Simulation summary

Calculations on the (001) surface of NbW6Mo5 (Immm) (6.7 Å film) with DFT (PBEsol) yield a work function Φ of 4.86 eV.
With r2SCAN meta-GGA, we obtain for substitutional Bi on the Se site (BiSe) (next to 3 Pd) in a sheet of PdSnSe3 (site fraction 1/12) (remark: doubtful) a work function Φ of 5.50 eV.